Computed values

compound & symmetry & functional & E_form [eV/atom] \\
\hline
magnesium platinum palladium antimonide MgPt4PdSb & P4/mmm, no. 123 & MACE-MPA-0 (machine-learned potential) & -0.51 \\